Q: What does DFT-r2SCAN give for an interstitial Cl atom in V (vanadium metal) [Im-3m] (P_HCl = P_H2 = 1 bar, solid solution only, compounds not considered) (remark: not checked against measurements; run without spin, though r2SCAN would give the crystal moments)?
A: The log₁₀ c_eq (dissolved Cl atoms per host atom, T = 100 °C) is -28.4, the log₁₀ c_eq (dissolved Cl atoms per host atom, T = 400 °C) is -18.0 and the log₁₀ c_eq (dissolved Cl atoms per host atom, T = 800 °C) is -13.1.

Task: estimate the PBEsol on HSE06 geometries result for a Mn-on-Si substitution in 3C-carborundum (3C polytype, charge -1, spin 2, about Cs symmetry, nucleus: Si with 4 C at 1.82 to 1.89 Å, 3.11 Å from the atom with the most spin, mean of 2 alike).
Answer: atomic spin population (Voronoi partitioning) 0.030 electrons

Task: estimate the PBEsol on HSE06 geometries result for a Sc-on-Hf substitution complexed with a W-on-Hf substitution in monoclinic hafnium dioxide (charge +2, spin 1/2, about C1 symmetry, nucleus: Hf with 7 O at 2.04 to 2.25 Å, 2.25 Å from the atom with the most spin) (remark: the isotropic part lacks core polarization).
Answer: A_iso(¹⁷⁷Hf) -10.6 MHz and axial part (A∥ − A_iso)/2 of the ¹⁷⁷Hf hyperfine tensor -0.27 MHz

Q: What does RPBE//r2SCAN+rVV10 give for the etch step (*Ge)2GeCl2 + Cl(g) → (*Ge)GeCl3 + *Ge• (Cl• breaking the Ge-Ge back bond; once the site has reacted with 1 HCl) on Ge(111):H with one H per top Ge (1.25 nm² surface cell) (remark: r2SCAN+rVV10 missed its lab check on barriers; a barrierless path may exist; its electronic state is in doubt; semilocal DFT tends to lower or remove radicals' barriers; without the halogen atom's spin-orbit coupling)?
A: The transition-state energy vs. reactants at infinite separation is -1.48 eV.

Q: What does ωB97M-V//r2SCAN+rVV10 give for the etch step (*NH)3SiF + HF(g) + HF(g) → (*NH)2SiF2 + *NH2 + HF(g) (HF breaking the Si-N back bond, with a second HF as the proton's relay; NH in place of three of the site's O neighbours) on hydroxylated (101) surface of α-cristobalite SiO2 with 4.9 single silanol groups nm⁻² (1.63 nm² surface cell) (remark: not checked against measurements)?
A: The reaction energy from the separated reactants to the separated products is -0.46 eV, the ΔE (separated reactants → separated products, best site) is -0.67 eV and the reaction energy before product desorption, relative to the separated reactants is -0.92 eV.

Q: What does DD-RSH-CAM give for a Re-on-Ti substitution in cubic strontium titanium oxide [Pm-3m] (remark: this charge state isn't settled)?
A: The nearest-neighbour Re–O distance, charge state +3 is 1.85 Å, the displacement of Re from the lattice site in charge state +3 is 0.00 Å, the nearest-neighbour Re–O distance, charge state +2 is 1.83 Å, the displacement of Re from the lattice site in charge state +2 is 0.00 Å, the nearest-neighbour Re–O distance, charge state +1 is 1.92 Å and the displacement of Re from the lattice site in charge state +1 is 0.00 Å.

Task: estimate the TASK on r2SCAN geometries result for MgZnO2:H (space group Pmc2₁) with H substituting 3.12% of O, [H_O] = 1.3×10²¹ cm⁻³ (ordered alloy, periodic array of neutral dopants, site beside 2 Mg and 2 Zn, at the undoped r2SCAN lattice, site symmetry m, no spin-orbit coupling) (remark: not checked against measurements; another form is close in energy, and other methods may prefer it).
Answer: rigid-band Fermi level above the CBM of the pristine host at the same electron density 1.021 eV and Fermi-level density of states N(E_F) for the same number of electrons in rigid host bands 2.3e+21 per eV per cm³

Q: What does BEEF-vdW on rev-vdW-DF2 geometries give for an ordered monolayer of the carboxylic acid C7H6O2 (R-COOH → RCOO* + ½ H2, R = phenyl) on clean Re(0001) (5.08 molecules/nm², 2 per cell) (remark: this kind of calculation missed its lab check; such changes were mostly too negative)?
A: The ΔWF upon coating is -1.83 eV.

Task: estimate the r2SCAN on HSE06 geometries result for an Y-on-Al substitution complexed with an Y-on-Al substitution in alpha-aluminium oxide (charge +2, spin 1, about C1 symmetry, nucleus: Y with 8 O at 2.07 to 2.99 Å, part of the defect, 4.27 Å from the atom with the most spin).
Answer: atomic spin population (Voronoi partitioning) 0.017 electrons

Q: What does RPBE//rev-vdW-DF2 give for AlI3 adsorbed on the PF3-precovered (3.0 nm⁻²), Al/Rh-terminated RhAl(110) surface (surface cell area 1.01 nm²) (remark: the same calculation in rev-vdW-DF2 missed its lab check on clean surfaces; a bond is so stretched that an adsorbate may be little more than its pieces; an adsorbed state may be short-lived; it may split as it lands)?
A: The adsorption energy E_ads (negative = bound) is -0.53 eV and the adsorption energy difference from the bare surface (positive if weaker) is 1.05 eV.

Task: estimate the DFT-r2SCAN result for C grain boundary diffusion along the Σ9 (221)[1-10] symmetric tilt boundary in fcc Ir (remark: this method missed its lab check).
Answer: activation energy for diffusion along [1-10] (including any defect formation energy) 0.63 eV, activation energy for diffusion along [11-4] (including any defect formation energy) 2.29 eV, activation energy in the easiest direction minus the bulk value -0.92 eV and Q_gb,min − Q_bulk + E_seg -2.66 eV

Q: What does DFT-r2SCAN give for an O atom (bonded to 3 In and 1 Zn; 3.40 Å from the defect) at an O vacancy (charge +2; the missing O was bonded to 2 In and 1 Ga; nearest metals Ga at 2.1 Å, In at 2.2 Å, In at 2.3 Å, In at 3.2 Å and Zn at 3.3 Å) in amorphous In-Ga-Zn-O (In:Ga:Zn = 3:1:1) (remark: such values missed their lab check; a learned potential made the glass; includes a lasting rearrangement of the glass)?
A: The C_Q(¹⁷O) is -3.19 MHz and the quadrupole asymmetry parameter η is 0.75.

Q: What does DFT-r2SCAN give for a C-on-O substitution complexed with a Ga-on-Zr substitution in monoclinic zirconium oxide [P21/c] (charge +2, at a 3-fold site of O, C1 symmetry, local vibrational mode: the highest of 2)?
A: The KE(defect C)/KE(mode) is 0.64, the fractional contribution to the mode's kinetic energy from the larger contributor of 2 oxygen atoms 1.34 Å from the defect's carbon is 0.26 and the mode kinetic energy fraction on O at 1.34 Å from the defect C atom (lower value of 2 such neighbors) is 0.08.

Task: estimate the DFT-r2SCAN result for the (100) face of AlN (aluminium nitride) [F-43m] (slab thickness 19.7 Å, surface cell 1×1, ions relaxed, plane spacing d = 1.09 Å at the cut, as-cut terminations N and Al, Al side, N atom at depth 1.11 Å (outermost atom at 0)) (remark: may depend on the slab's thickness).
Answer: vertical shift from the bulk lattice site (positive towards the vacuum) 0.00 Å, in-plane displacement from the bulk position 0.00 Å, net Bader charge -2.45 e, minimum N-Al distance 1.897 Å and local magnetic moment 0.06 μB

Q: What does PBE0-D3(BJ)//ωB97X-D3(BJ) give for the reactant complex of the gas-phase ligand exchange WH2Cp2 + Al(C2H5)3 → WH(C2H5)Cp2 + AlH(C2H5)2 (spin singlet) (remark: not checked against measurements)?
A: The H − H(separated reactants) at 298 K is -83.1 kJ mol⁻¹.

Q: What does LAK on r2SCAN geometries give for an O atom (bonded to 4 Zn; 3.30 Å from the defect) at interstitial H (charge -1; as H on metal; nearest metals Zn at 1.6 Å, Zn at 1.6 Å, Zn at 2.8 Å, Zn at 2.9 Å and Zn at 3.2 Å) in amorphous Ga-Zn oxide (Ga:Zn = 1:5) (remark: such values missed their lab check; a learned potential made the glass; usually not the lowest form at this charge; includes a lasting rearrangement of the glass)?
A: The C_Q(¹⁷O) is 2.32 MHz.